DFT results

Ti6PdIn (Pm-3) was studied in HSE06, where its density of states within about 0.4 eV of the Fermi energy equals 0.710 states/eV per atom. Sr5Ge3 (I4/mcm) was studied in N12, where its density of states within about 0.4 eV of the Fermi energy equals 0.600 states/eV per atom. Cu3AsS4 (P-43m) was studied in BEEF-vdW, where its density of states within about 0.4 eV of the Fermi energy equals 0.401 states/eV per atom. Within rev-vdW-DF2, PbTe3 (P4/nmm) is found to have a density of states within about 0.2 eV of the Fermi energy of 0.502 states/eV per atom. Cr5Al (P4/mmm) was studied in PET-OMat-S (machine-learned potential), where its ΔHf equals -0.03 eV per atom. Within optB88-vdW, HfV6Sn6 (P6/mmm) is found to have a calculated VBM–CBM gap of 0.00 eV. Antimony substituting for magnesium (site 1 of 2) in Mg2WMoO6 (R3) (1 in 8) was studied in HSE06, where its density of states within about 0.4 eV of the Fermi energy equals 0.034 states/eV per atom, its DOS spin polarization near EF equals -99.69 %, its total magnetic moment per cell equals 7 Bohr magnetons and its maximum site-projected spin moment equals 1.885 Bohr magnetons. Within HSE06, Sn substituting for Ga (site 1 of 3) in Ga3Al5N7As (Cm) (1 in 6) (remark: doubtful: the cell isn't fully relaxed) is found to have a density of states within about 0.4 eV of the Fermi energy of 0.030 states/eV per atom. a (010)-oriented CoSn4 surface (Ccce) (11.5 Å film) was studied in vdW-DF3-opt1 (remark: doubtful), where its density of states within about 0.2 eV of the Fermi energy equals 0.475 states/eV per atom. Within MACE-MPA-0 (machine-learned potential), CoTeBr (Pmmn) (remark: doubtful: it includes the strain energy of another functional's geometry) is found to have a ΔHf of -0.34 eV per atom. Within PBEsol, a neutral oxygen vacancy (site 1 of 3) in beta-nickel pyrophosphate (33-atom cell, from the pure elements) (remark: not the ground state) is found to have an E_form of 3.36 eV. Within HSE06, neutral indium on the tin site in SrIn2SnO6 (R3) (40-atom cell, from the pure elements) (remark: doubtful: it includes the strain energy of another functional's geometry) is found to have an E_form of 2.83 eV. A sheet of CdAt2 (P-3m1) (1 layer) was studied in HSE06+D3, where its energy of cleavage equals 0.15 J m-2. a (11-20)-oriented YNi2In surface (R-3m) (6.6 Å film) was studied in PBEsol, where its density of states within about 0.2 eV of the Fermi energy equals 0.756 states/eV per atom. Zr15C11NO3 (Cm) was studied in HISS, where its density of states within about 0.4 eV of the Fermi energy equals 0.231 states/eV per atom. Within sX-LDA, the (11-20) surface of In2Al3P4Sb (R3m) (8.2 Å film) (remark: doubtful: it includes the strain energy of another functional's geometry) is found to have an E_surf of 0.78 J m-2. Within r2SCAN+SOC, a neutral silicon vacancy in ZrPtSi (P63mc) (36-atom cell) is found to have a density of states within about 0.4 eV of the Fermi energy of 0.298 states/eV per atom. Gold substituting for cobalt in La5CoSn (P4/mmm) (1 in 4) was studied in r2SCAN, where its a equals 5.046 Å, its unit cell dimension c equals 8.297 Å, its ⟨d⟩ from the doped site to its 8 NNs equals 3.156 Å and its change in cell volume per atom equals 2.107 %. Within PET-OMat-S (machine-learned potential), Ca4NiS6 (R-3c) is found to have a ΔHf of -1.49 eV per atom. Within r2SCAN, a neutral carbon vacancy (site 4 of 7) in Hf3Nb3TiC7 (Cm) (42-atom cell, from the pure elements) is found to have an E_form of 0.93 eV. Antimony substituting for copper (site 2 of 3) in Cu3ZnF8 (Cm) (1 in 9) was studied in HISS, where its density of states within about 0.4 eV of the Fermi energy equals 0.000 states/eV per atom, its total magnetic moment per cell equals 7 Bohr magnetons and its maximum site-projected spin moment equals 0.876 Bohr magnetons. Within LDA, Re substituting for Ga in zinc-blende GaP (F-43m) (1 in 16) (remark: doubtful: it includes the strain energy of another functional's geometry) is found to have a substitution energy of 2.51 eV. Mg substituting for Pb in Zr5Pb3 (P63/mcm) (1 in 12) was studied in PBEsol, where its density of states within about 0.4 eV of the Fermi energy equals 0.726 states/eV per atom. Within r2SCAN+SOC, a (100)-oriented Zr2WSi2 surface (P4/mbm) (6.7 Å film) is found to have a density of states within about 0.2 eV of the Fermi energy of 0.836 states/eV per atom. Within HSE06, RhAg7 (Fm-3m) is found to have a density of states within about 0.4 eV of the Fermi energy of 0.305 states/eV per atom, a Hill-averaged shear modulus GH of 31.96 GPa, a VRH Young's modulus of 86.99 GPa, an elastic constant C11 of 126.5 GPa, an elastic constant C12 of 93.11 GPa and an elastic constant C44 of 49.27 GPa. a (11-20)-oriented SrSn2Te3 surface (P-3m1) (6.8 Å film) was studied in HSE06, where its mean nearest-neighbour (NN) spacing equals 3.004 Å, its distance between the top and bottom atomic planes of the slab equals 4.523 Å and its min. internuclear distance equals 2.898 Å. In experiments on undoped MgTiO3 (geikielite, R-3), the band gap is 3.7 eV. Zirconium substituting for titanium in geikielite (magnesium titanate) (R-3) (1 in 8) was studied in r2SCAN+D3(BJ), where its calculated largest energy gap near the Fermi level equals 4.073 eV and its calculated energy gap between occupied and unoccupied states equals 4.073 eV. Ba2Sr4Te5S (P-1) was studied in GAM, where its ΔHf equals -1.45 eV per atom. Within r2SCAN+SOC, a (100)-oriented IrRh3 surface (I4/mmm) (5.7 Å film) is found to have a density of states within about 0.2 eV of the Fermi energy of 1.387 states/eV per atom. Within HSE06, YZr3C2S2 (P3m1) is found to have a density of states within about 0.4 eV of the Fermi energy of 0.251 states/eV per atom. The (110) surface of AgCu (P4/mmm) (4.1 Å film) was studied in PBEsol (remark: doubtful), where its WF equals 4.61 eV. Within PET-OMat-S (machine-learned potential), K2CdGeSe4 (I-42m) is found to have an incompressibility of 20 GPa.